With r²SCAN+rVV10, we obtain for a 4-layer stack of MoS2 in AbA BcB CaC AcA stacking (sites lettered from the bottom, anions in capitals) (remark: not checked against measurements) a ⟨φ⟩_2 − ⟨φ⟩_1 (layer averages of the electrostatic potential at the atoms, numbered from the lowest layer) of -47.1 mV, a 2D electron density gained by layer 2 from layer 1 beneath it of 1.69 ×10¹² cm⁻², a ⟨φ⟩_3 − ⟨φ⟩_2 (layer averages of the electrostatic potential at the atoms, numbered from the lowest layer) of -56.5 mV, a 2D electron density gained by layer 3 from layer 2 beneath it of 1.77 ×10¹² cm⁻², a ⟨φ⟩_4 − ⟨φ⟩_3 (layer averages of the electrostatic potential at the atoms, numbered from the lowest layer) of -8.5 mV and a 2D electron density gained by layer 4 from layer 3 beneath it of 0.05 ×10¹² cm⁻².
With rev-vdW-DF2 with spin-orbit coupling, we obtain for a 5-layer stack of WSe2 in AbA CaC AbA BcB CbC stacking (anion positions in capital letters, lowest atomic plane first) (remark: not checked against measurements) a ⟨φ⟩_2 − ⟨φ⟩_1 (layer averages of the electrostatic potential at the atoms, numbered from the lowest layer) of 59.7 mV, a ⟨φ⟩_3 − ⟨φ⟩_2 (layer averages of the electrostatic potential at the atoms, numbered from the lowest layer) of -51.2 mV, a ⟨φ⟩_4 − ⟨φ⟩_3 (layer averages of the electrostatic potential at the atoms, numbered from the lowest layer) of -52.3 mV and a ⟨φ⟩_5 − ⟨φ⟩_4 (layer averages of the electrostatic potential at the atoms, numbered from the lowest layer) of -10.7 mV.
With optB86b-vdW, we obtain for 3-layer WS2 with AbA CaC AbA stacking (anion positions in capital letters, lowest atomic plane first) (remark: not checked against measurements) a ⟨φ⟩_2 − ⟨φ⟩_1 (layer averages of the electrostatic potential at the atoms, numbered from the lowest layer) of 63.4 mV and a ⟨φ⟩_3 − ⟨φ⟩_2 (layer averages of the electrostatic potential at the atoms, numbered from the lowest layer) of -63.4 mV.
With rev-vdW-DF2 with spin-orbit coupling, we obtain for a 4-layer stack of BN in Ab Ba Ab Ba stacking (anion positions in capital letters, lowest atomic plane first) (remark: not checked against measurements) a ⟨φ⟩_2 − ⟨φ⟩_1 (layer averages of the electrostatic potential at the atoms, numbered from the lowest layer) of 28.6 mV, a ⟨φ⟩_3 − ⟨φ⟩_2 (layer averages of the electrostatic potential at the atoms, numbered from the lowest layer) of 0.0 mV and a ⟨φ⟩_4 − ⟨φ⟩_3 (layer averages of the electrostatic potential at the atoms, numbered from the lowest layer) of -28.6 mV.
With LDA, we obtain for a 4-layer stack of InSe in AbbA BccB AbbA BaaB stacking (anion positions in capital letters, lowest atomic plane first) (remark: not checked against measurements) a ⟨φ⟩_2 − ⟨φ⟩_1 (layer averages of the electrostatic potential at the atoms, numbered from the lowest layer) of 1.8 mV, a ⟨φ⟩_3 − ⟨φ⟩_2 (layer averages of the electrostatic potential at the atoms, numbered from the lowest layer) of 15.3 mV and a ⟨φ⟩_4 − ⟨φ⟩_3 (layer averages of the electrostatic potential at the atoms, numbered from the lowest layer) of -22.0 mV.